{"compound": "InGaZnO4 (amorphous)", "system": "O atom (bonded to 1 In, 1 Ga and 2 Zn; 3.36 Å from the defect) at interstitial H (charge -1; as a hydroxyl; nearest metals Zn at 2.2 Å, Zn at 2.3 Å, Ga at 2.4 Å, In at 2.7 Å and In at 3.0 Å)", "method": "HSE06 on r2SCAN geometries", "remark": "such values missed their lab check; a learned potential made the glass; it may ionize in a larger cell; metals trap two of the electrons, and in HSE06 such forms are almost never as stable as charge +1; includes a lasting rearrangement of the glass; the sign means little, as η is near 1", "electric quadrupole coupling constant C_Q of the O-17 nucleus [MHz]": -2.40}